Compound  Symmetry  System  Functional  Result
CuGe  P63/mmc, #194  neutral copper on the germanium site (Cu_Ge), 32-atom supercell  DFT-PBEsol  near-Fermi-level density of states (DOS, window half-width ≈ 0.4 eV) 0.324 states/eV per atom
CdMg2S2Se  Cm, #8  -  WC  directional harmonic mean hole mass ⟨1/m_h*⟩⁻¹ 0.424 m_0